CaPd7 (Fm-3m) by SCAN+rVV10 => density of states within about 0.4 eV of the Fermi level 1.127 states/eV per atom
Sc6Si2Te3Se (P-1), V_Te^× center (site 1 of 2), 36-atom supercell, referenced to the pure elements by PET-OMat-S (machine-learned potential) => defect formation energy 3.38 eV
La2RuZn4 (P4/nmm) by PET-OMat-S (machine-learned potential) => lowest optical phonon at the zone centre (negative if imaginary) 61.04 cm⁻¹
MgBeSn2P4 (I-4) by PBEsol => volume 22.0 Å³/atom